Within DFT-HSE06, CsKBiO3 (space group C2/c) is found to have a calculated band gap of 0.00 eV.